Simulation summary

| crystal | symmetry | case | functional | remark | result |
|---|---|---|---|---|---|
| CrCo5 | P4/mmm | - | DFT-PBEsol | - | isotropic aggregate V$_{S}$ 3.644 km s⁻¹; θ$_{D}$ from the mean sound velocity 553.0 K |
| tetragonal La$_{3}$LuNa$_{4}$O$_{4}$ | I4mm | - | DFT-r2SCAN | - | ΔE$_{f}$ -2.03 eV per atom |
| rock-salt InSe | Fm-3m | - | DFT-PBEsol | - | density of states within about 0.4 eV of the Fermi energy 0.470 states/eV per atom |
| half-Heusler TiIrSb | F-43m | - | DFT (LDA) | - | volume per atom 18.6 Å³ per atom |
| tetragonal ScFeCo$_{2}$C | P4/mmm | - | SOGGA | - | calculated E$_{gap}$ 0.00 eV |
| Rb3YI6 | R-3 | - | HLE16 | doubtful | m$_{h}$* (harmonic average over directions) 1.857 m_e |
| orthorhombic GaScInN$_{3}$ | Imm2 | - | DFT (LDA) | doubtful: it includes the strain energy of another functional's geometry | ΔE$_{f}$ -0.82 eV per atom |
| rhombohedral Ca$_{2}$BiCl | R$\bar{3}$m | - | optB88-vdW | - | volume per atom 31.0 Å³ per atom |
| tetragonal YAlO$_{2}$S | P4mm | lattice parameters set to BiAlO$_{2}$S values | MACE-MPA-0 (machine-learned potential) | without LO-TO splitting | highest-frequency Γ mode without LO–TO splitting 545 cm-1 |
| Ga8P7As | R3m | - | DFT-PBEsol | - | volume per atom 20.4 Å³ per atom |
| monoclinic IrSnS | P2$_{1}$/c | - | DFT-PBEsol | - | lowest zone-centre optic mode frequency (negative when imaginary) 91.05 cm-1 |
| tetragonal ScHfTaO$_{6}$ | P4$_{2}$nm | +3% strain applied along the [100] axis | DFT-r2SCAN | - | lowest zone-centre optic mode frequency (negative when imaginary) 62.13 cm-1; orientationally averaged electronic relative permittivity ε$_{r}$,∞ 4.665; zero-frequency electronic refractive index (directional average) 2.160 |
| triclinic Pt$_{10}$SiGe | P$\bar{1}$ | - | DFT-HSE06 | - | calculated E$_{gap}$ 0.00 eV |
| tetragonal In$_{4}$GaP$_{5}$ | I$\bar{4}$ | -4.5% strain applied along the [100] axis | DFT-PBEsol | without LO-TO splitting | highest-frequency Γ mode without LO–TO splitting 358 cm-1 |
| cubic Mg$_{6}$GeO$_{8}$ | Fm$\bar{3}$m | (001) biaxial strain, ε = -3% | DFT (LDA) | - | calculated E$_{gap}$ 4.47 eV |
| rhombohedral Ti$_{2}$YS | R3m | - | r2SCAN+SOC | - | volume per atom 20.4 Å³ per atom |